First-principles data

compound, space group, system, functional, remark, result
lithium orthotantalate, P2/c, conduction electrons, r²SCAN + spin-orbit coupling, -, Seebeck coefficient S at T = 900 K and doping concentration 1e+18 cm⁻³ -791 μV/K; Seebeck coefficient S at T = 900 K and doping concentration 1e+19 cm⁻³ -593 μV/K; Seebeck coefficient S at T = 900 K and doping concentration 1e+20 cm⁻³ -395 μV/K; Seebeck coefficient S at T = 900 K and doping concentration 1e+21 cm⁻³ -203 μV/K
Zr3O3N2, Cm, electrons, HSE06 + spin-orbit coupling, -, Seebeck coefficient S at T = 900 K and doping concentration 1e+18 cm⁻³ -686 μV/K; Seebeck coefficient S at T = 900 K and doping concentration 1e+19 cm⁻³ -488 μV/K; Seebeck coefficient S at T = 900 K and doping concentration 1e+20 cm⁻³ -291 μV/K; Seebeck coefficient S at T = 900 K and doping concentration 1e+21 cm⁻³ -102 μV/K
GeNb3S6, P6_3/mcm, valence-band holes, r²SCAN + spin-orbit coupling, "The undoped crystal's own electrons and holes change the coefficient by 10 μV/K or more up to 10²¹ per cm³ at 300 K, up to 10²¹ at 600 K and up to 10²¹ at 900 K, and the second set's often at heavier doping and lower temperature too. Those values hang on the overlap, and on giving electrons and holes the same relaxation time. r2SCAN can close a real gap. HSE06 gives these bands no gap", Seebeck coefficient S at T = 900 K and doping concentration 1e+18 cm⁻³ 38 μV/K; Seebeck coefficient S at T = 900 K and doping concentration 1e+19 cm⁻³ 37 μV/K; Seebeck coefficient S at T = 900 K and doping concentration 1e+20 cm⁻³ 37 μV/K; Seebeck coefficient S at T = 900 K and doping concentration 1e+21 cm⁻³ 31 μV/K
NaSr3Be3B3O9F4, R3m, conduction electrons, HSE06 + spin-orbit coupling, -, Seebeck coefficient S at T = 900 K and doping concentration 1e+18 cm⁻³ -555 μV/K; Seebeck coefficient S at T = 900 K and doping concentration 1e+19 cm⁻³ -358 μV/K; Seebeck coefficient S at T = 900 K and doping concentration 1e+20 cm⁻³ -173 μV/K
ullmannite-type IrSbSe, -, valence-band holes, HSE06 + spin-orbit coupling, -, Seebeck coefficient S at T = 900 K and doping concentration 1e+18 cm⁻³ 696 μV/K; Seebeck coefficient S at T = 900 K and doping concentration 1e+19 cm⁻³ 498 μV/K; Seebeck coefficient S at T = 900 K and doping concentration 1e+20 cm⁻³ 304 μV/K; Seebeck coefficient S at T = 900 K and doping concentration 1e+21 cm⁻³ 132 μV/K
LiGaS2, Pna21, holes, r²SCAN + spin-orbit coupling, -, Seebeck coefficient S at T = 900 K and doping concentration 1e+18 cm⁻³ 733 μV/K; Seebeck coefficient S at T = 900 K and doping concentration 1e+19 cm⁻³ 535 μV/K; Seebeck coefficient S at T = 900 K and doping concentration 1e+20 cm⁻³ 340 μV/K; Seebeck coefficient S at T = 900 K and doping concentration 1e+21 cm⁻³ 162 μV/K
sodium diselenide, P6_3/mmc, conduction electrons, r²SCAN + spin-orbit coupling, "The undoped crystal's own electrons and holes change the coefficient by 10 μV/K or more up to 10¹⁸ per cm³ at 900 K, and the second set's often at heavier doping and lower temperature too. Those values hang on the gap, and on giving electrons and holes the same relaxation time. r2SCAN usually makes a gap too narrow. HSE06 gives these bands a gap of 1.27 eV", Seebeck coefficient S at T = 900 K and doping concentration 1e+18 cm⁻³ -356 μV/K; Seebeck coefficient S at T = 900 K and doping concentration 1e+19 cm⁻³ -330 μV/K; Seebeck coefficient S at T = 900 K and doping concentration 1e+20 cm⁻³ -167 μV/K
YSbF8, P2_1/m, valence-band holes, r²SCAN + spin-orbit coupling, "The holes are so heavy that they may hop rather than move in bands, which the calculation assumes", Seebeck coefficient S at T = 900 K and doping concentration 1e+18 cm⁻³ 839 μV/K; Seebeck coefficient S at T = 900 K and doping concentration 1e+19 cm⁻³ 640 μV/K; Seebeck coefficient S at T = 900 K and doping concentration 1e+20 cm⁻³ 442 μV/K; Seebeck coefficient S at T = 900 K and doping concentration 1e+21 cm⁻³ 240 μV/K
ordered Sn0.5Ge0.5Te, R3m, conduction electrons, r²SCAN + spin-orbit coupling, "The undoped crystal's own electrons and holes change the coefficient by 10 μV/K or more up to 10²⁰ per cm³ at 300 K, up to 10²⁰ at 600 K and up to 10²⁰ at 900 K, and the second set's often at heavier doping and lower temperature too. Those values hang on the overlap, and on giving electrons and holes the same relaxation time. r2SCAN can close a real gap. HSE06 gives these bands a gap of 0.05 eV", Seebeck coefficient S at T = 900 K and doping concentration 1e+18 cm⁻³ -92 μV/K; Seebeck coefficient S at T = 900 K and doping concentration 1e+19 cm⁻³ -100 μV/K; Seebeck coefficient S at T = 900 K and doping concentration 1e+20 cm⁻³ -149 μV/K; Seebeck coefficient S at T = 900 K and doping concentration 1e+21 cm⁻³ -107 μV/K
bismite (bismuth oxide), -, conduction electrons, HSE06 + spin-orbit coupling, -, Seebeck coefficient S at T = 900 K and doping concentration 1e+18 cm⁻³ -705 μV/K; Seebeck coefficient S at T = 900 K and doping concentration 1e+19 cm⁻³ -507 μV/K; Seebeck coefficient S at T = 900 K and doping concentration 1e+20 cm⁻³ -311 μV/K; Seebeck coefficient S at T = 900 K and doping concentration 1e+21 cm⁻³ -130 μV/K
AuLaBaTe2Se, Cmcm, valence-band holes, r²SCAN + spin-orbit coupling, "The undoped crystal's own electrons and holes change the coefficient by 10 μV/K or more up to 10¹⁸ per cm³ at 900 K, and the second set's often at heavier doping and lower temperature too. Those values hang on the gap, and on giving electrons and holes the same relaxation time. r2SCAN usually makes a gap too narrow. HSE06 gives these bands a gap of 1.31 eV", Seebeck coefficient S at T = 900 K and doping concentration 1e+18 cm⁻³ 595 μV/K; Seebeck coefficient S at T = 900 K and doping concentration 1e+19 cm⁻³ 412 μV/K; Seebeck coefficient S at T = 900 K and doping concentration 1e+20 cm⁻³ 231 μV/K; Seebeck coefficient S at T = 900 K and doping concentration 1e+21 cm⁻³ 100 μV/K
Sc2Ba2O5, P4/mmm, conduction electrons, r²SCAN + spin-orbit coupling, -, Seebeck coefficient S at T = 900 K and doping concentration 1e+18 cm⁻³ -599 μV/K; Seebeck coefficient S at T = 900 K and doping concentration 1e+19 cm⁻³ -402 μV/K; Seebeck coefficient S at T = 900 K and doping concentration 1e+20 cm⁻³ -212 μV/K; Seebeck coefficient S at T = 900 K and doping concentration 1e+21 cm⁻³ -67 μV/K
In4CdAs4S, R3m, valence-band holes, r²SCAN + spin-orbit coupling, "The undoped crystal's own electrons and holes change the coefficient by 10 μV/K or more up to 10¹⁸ per cm³ at 300 K, up to 10¹⁹ at 600 K and up to 10²⁰ at 900 K, and the second set's often at heavier doping and lower temperature too. Those values, of which some even have their sign reversed, hang on the gap, and on giving electrons and holes the same relaxation time. r2SCAN usually makes a gap too narrow. HSE06 gives these bands a gap of 0.39 eV", Seebeck coefficient S at T = 900 K and doping concentration 1e+18 cm⁻³ -99 μV/K; Seebeck coefficient S at T = 900 K and doping concentration 1e+19 cm⁻³ 31 μV/K; Seebeck coefficient S at T = 900 K and doping concentration 1e+20 cm⁻³ 184 μV/K; Seebeck coefficient S at T = 900 K and doping concentration 1e+21 cm⁻³ 86 μV/K
NaClO4·2H2O, P-1, conduction electrons, HSE06 + spin-orbit coupling, -, Seebeck coefficient S at T = 900 K and doping concentration 1e+18 cm⁻³ -564 μV/K; Seebeck coefficient S at T = 900 K and doping concentration 1e+19 cm⁻³ -367 μV/K; Seebeck coefficient S at T = 900 K and doping concentration 1e+20 cm⁻³ -180 μV/K
AgRb2PS4, P-1, valence-band holes, HSE06 + spin-orbit coupling, -, Seebeck coefficient S at T = 900 K and doping concentration 1e+18 cm⁻³ 779 μV/K; Seebeck coefficient S at T = 900 K and doping concentration 1e+19 cm⁻³ 581 μV/K; Seebeck coefficient S at T = 900 K and doping concentration 1e+20 cm⁻³ 382 μV/K; Seebeck coefficient S at T = 900 K and doping concentration 1e+21 cm⁻³ 185 μV/K
Au2MgF8, P2_1/c, conduction electrons, r²SCAN + spin-orbit coupling, -, Seebeck coefficient S at T = 900 K and doping concentration 1e+18 cm⁻³ -799 μV/K; Seebeck coefficient S at T = 900 K and doping concentration 1e+19 cm⁻³ -601 μV/K; Seebeck coefficient S at T = 900 K and doping concentration 1e+20 cm⁻³ -402 μV/K; Seebeck coefficient S at T = 900 K and doping concentration 1e+21 cm⁻³ -202 μV/K
Sr5As3O12F apatite, -, conduction electrons, HSE06 + spin-orbit coupling, -, Seebeck coefficient S at T = 900 K and doping concentration 1e+18 cm⁻³ -534 μV/K; Seebeck coefficient S at T = 900 K and doping concentration 1e+19 cm⁻³ -337 μV/K; Seebeck coefficient S at T = 900 K and doping concentration 1e+20 cm⁻³ -156 μV/K
potassium calcium chloride, Pm-3m, valence-band holes, HSE06 + spin-orbit coupling, -, Seebeck coefficient S at T = 900 K and doping concentration 1e+18 cm⁻³ 833 μV/K; Seebeck coefficient S at T = 900 K and doping concentration 1e+19 cm⁻³ 635 μV/K; Seebeck coefficient S at T = 900 K and doping concentration 1e+20 cm⁻³ 436 μV/K; Seebeck coefficient S at T = 900 K and doping concentration 1e+21 cm⁻³ 239 μV/K
silver vanadium phosphorus oxide, C2/m, conduction electrons, r²SCAN + spin-orbit coupling, "The electrons are so heavy that they may hop rather than move in bands, which the calculation assumes", Seebeck coefficient S at T = 900 K and doping concentration 1e+18 cm⁻³ -816 μV/K; Seebeck coefficient S at T = 900 K and doping concentration 1e+19 cm⁻³ -617 μV/K; Seebeck coefficient S at T = 900 K and doping concentration 1e+20 cm⁻³ -418 μV/K; Seebeck coefficient S at T = 900 K and doping concentration 1e+21 cm⁻³ -217 μV/K
WO3, P4/nmm, holes, HSE06 + spin-orbit coupling, -, Seebeck coefficient S at T = 900 K and doping concentration 1e+18 cm⁻³ 755 μV/K; Seebeck coefficient S at T = 900 K and doping concentration 1e+19 cm⁻³ 557 μV/K; Seebeck coefficient S at T = 900 K and doping concentration 1e+20 cm⁻³ 358 μV/K; Seebeck coefficient S at T = 900 K and doping concentration 1e+21 cm⁻³ 164 μV/K
Al2GaScO6, C2/c, valence-band holes, r²SCAN + spin-orbit coupling, -, Seebeck coefficient S at T = 900 K and doping concentration 1e+18 cm⁻³ 799 μV/K; Seebeck coefficient S at T = 900 K and doping concentration 1e+19 cm⁻³ 600 μV/K; Seebeck coefficient S at T = 900 K and doping concentration 1e+20 cm⁻³ 402 μV/K; Seebeck coefficient S at T = 900 K and doping concentration 1e+21 cm⁻³ 204 μV/K
ZrCu2TeS2, C2/m, valence-band holes, HSE06 + spin-orbit coupling, -, Seebeck coefficient S at T = 900 K and doping concentration 1e+18 cm⁻³ 315 μV/K; Seebeck coefficient S at T = 900 K and doping concentration 1e+19 cm⁻³ 331 μV/K; Seebeck coefficient S at T = 900 K and doping concentration 1e+20 cm⁻³ 145 μV/K
FeSi-type OsSi, P213, electrons, HSE06 + spin-orbit coupling, -, Seebeck coefficient S at T = 900 K and doping concentration 1e+18 cm⁻³ 59 μV/K; Seebeck coefficient S at T = 900 K and doping concentration 1e+19 cm⁻³ -317 μV/K; Seebeck coefficient S at T = 900 K and doping concentration 1e+20 cm⁻³ -412 μV/K; Seebeck coefficient S at T = 900 K and doping concentration 1e+21 cm⁻³ -223 μV/K
rubidium tetrafluoroborate, Pnma, conduction electrons, HSE06 + spin-orbit coupling, -, Seebeck coefficient S at T = 900 K and doping concentration 1e+18 cm⁻³ -564 μV/K; Seebeck coefficient S at T = 900 K and doping concentration 1e+19 cm⁻³ -366 μV/K; Seebeck coefficient S at T = 900 K and doping concentration 1e+20 cm⁻³ -180 μV/K
Al2SrSiO3N2, P2_12_12_1, conduction electrons, r²SCAN + spin-orbit coupling, -, Seebeck coefficient S at T = 900 K and doping concentration 1e+18 cm⁻³ -519 μV/K; Seebeck coefficient S at T = 900 K and doping concentration 1e+19 cm⁻³ -322 μV/K; Seebeck coefficient S at T = 900 K and doping concentration 1e+20 cm⁻³ -144 μV/K
BaSe2S, P-42_1m, valence-band holes, HSE06 + spin-orbit coupling, -, Seebeck coefficient S at T = 900 K and doping concentration 1e+18 cm⁻³ 816 μV/K; Seebeck coefficient S at T = 900 K and doping concentration 1e+19 cm⁻³ 618 μV/K; Seebeck coefficient S at T = 900 K and doping concentration 1e+20 cm⁻³ 420 μV/K; Seebeck coefficient S at T = 900 K and doping concentration 1e+21 cm⁻³ 226 μV/K
Al2SeS2, I4_1md, valence-band holes, r²SCAN + spin-orbit coupling, -, Seebeck coefficient S at T = 900 K and doping concentration 1e+18 cm⁻³ 807 μV/K; Seebeck coefficient S at T = 900 K and doping concentration 1e+19 cm⁻³ 608 μV/K; Seebeck coefficient S at T = 900 K and doping concentration 1e+20 cm⁻³ 410 μV/K; Seebeck coefficient S at T = 900 K and doping concentration 1e+21 cm⁻³ 213 μV/K
indium(I) tetrafluoroborate, Pmn2_1, conduction electrons, HSE06 + spin-orbit coupling, -, Seebeck coefficient S at T = 900 K and doping concentration 1e+18 cm⁻³ -731 μV/K; Seebeck coefficient S at T = 900 K and doping concentration 1e+19 cm⁻³ -533 μV/K; Seebeck coefficient S at T = 900 K and doping concentration 1e+20 cm⁻³ -337 μV/K; Seebeck coefficient S at T = 900 K and doping concentration 1e+21 cm⁻³ -154 μV/K
Th3P4-type hafnium(IV) nitride, -, conduction electrons, r²SCAN + spin-orbit coupling, -, Seebeck coefficient S at T = 900 K and doping concentration 1e+18 cm⁻³ -581 μV/K; Seebeck coefficient S at T = 900 K and doping concentration 1e+19 cm⁻³ -385 μV/K; Seebeck coefficient S at T = 900 K and doping concentration 1e+20 cm⁻³ -197 μV/K; Seebeck coefficient S at T = 900 K and doping concentration 1e+21 cm⁻³ -65 μV/K
cubic SrSnO3, Pm-3m, holes, r²SCAN + spin-orbit coupling, -, Seebeck coefficient S at T = 900 K and doping concentration 1e+18 cm⁻³ 842 μV/K; Seebeck coefficient S at T = 900 K and doping concentration 1e+19 cm⁻³ 644 μV/K; Seebeck coefficient S at T = 900 K and doping concentration 1e+20 cm⁻³ 446 μV/K; Seebeck coefficient S at T = 900 K and doping concentration 1e+21 cm⁻³ 249 μV/K
lanthanum zirconate pyrochlore, -, conduction electrons, HSE06 + spin-orbit coupling, -, Seebeck coefficient S at T = 900 K and doping concentration 1e+18 cm⁻³ -653 μV/K; Seebeck coefficient S at T = 900 K and doping concentration 1e+19 cm⁻³ -455 μV/K; Seebeck coefficient S at T = 900 K and doping concentration 1e+20 cm⁻³ -264 μV/K; Seebeck coefficient S at T = 900 K and doping concentration 1e+21 cm⁻³ -110 μV/K
In4B6O15, R3, valence-band holes, HSE06 + spin-orbit coupling, -, Seebeck coefficient S at T = 900 K and doping concentration 1e+18 cm⁻³ 754 μV/K; Seebeck coefficient S at T = 900 K and doping concentration 1e+19 cm⁻³ 556 μV/K; Seebeck coefficient S at T = 900 K and doping concentration 1e+20 cm⁻³ 357 μV/K; Seebeck coefficient S at T = 900 K and doping concentration 1e+21 cm⁻³ 152 μV/K